Simulation summary

Crystal; Symmetry; Case; Theory; Calculated band gap [eV]
InSiO3; P-31m; (11-20) surface, 9.5 Å film; HSE06 hybrid DFT; 3.78